Computed values

clean Ge(001) 2×1, reaction C2H4(g) → C2H4* (addition to dangling bonds; one C atom bonds to each site) at the two atoms of one dimer (bare Ge and bare Ge), 2.56 nm² cell
functional: r2SCAN+rVV10
distance between C and Ge at the transition state, the shorter of two bonds the reaction forms: 2.19 Å
TS bond distance C-Ge, longer of the two bonds formed in the reaction: 2.79 Å
lower bound on the magnitude of the imaginary frequency at the transition state: 156 cm^-1